Computed values

## Pd4TiZrHfAs4 in Pm, monoclinic
r2SCAN results
bulk modulus: 136 GPa

## Sn2PuTlCl8 in P-1, triclinic
r2SCAN+U results
calculated energy gap: 1.97 eV

## rhombohedral MnCoLa2O6
r2SCAN+U results
Co quadrupolar coupling constant CQ (absolute value): 105 MHz
position of the highest-frequency peak in the cobalt NQR spectrum: 22.4 MHz
zz component of the Mn electric-field-gradient tensor in its principal axis system: 0.24 ×10²¹ V/m²
EFG asymmetry parameter η at the Mn site: 0.00
Mn quadrupolar coupling constant CQ (absolute value): 1.92 MHz
position of the highest-frequency peak in the manganese NQR spectrum: 0.576 MHz

## LiTl2VCl5 in Cmc21
r2SCAN+U+rVV10 results
hull distance: 30 meV atom⁻¹
mass per unit volume: 4.75 g/cm3
formation enthalpy with spin-orbit coupling: -1.458 eV atom⁻¹

## NiCu2O4 in I41/a, tetragonal
r2SCAN+U results
modulus of elasticity in shear: 62.0 GPa
Young's modulus E: 163 GPa
negative ratio of transverse to axial strain: 0.32
mass per unit volume: 6.16 g/cm3
B: 148 GPa
universal elastic anisotropy index: 1.2

## KHgUBr6 in P-31c
r2SCAN+U results
ΔEf: -1.35 eV atom⁻¹

## CoBaTeO6 in C2, monoclinic
r2SCAN+U results
bulk modulus: 104 GPa

## WTa2SeS5 in Cm, monoclinic
r2SCAN+rVV10 results
interband contribution to ε2 at 0.5 eV: 6.9
interband contribution to ε2 at 0.75 eV: 5.1
interband contribution to ε2 at 1 eV: 3.7
interband contribution to ε2 at 1.25 eV: 1.0
interband contribution to ε2 at 1.5 eV: 0.66
interband contribution to ε2 at 2 eV: 0.92